DFT results

We ran GGA-PBEsol on Sc$_4$SnC$_2$Se [P$\bar{6}$m2] and found that its formation energy is -0.99 eV atom⁻¹.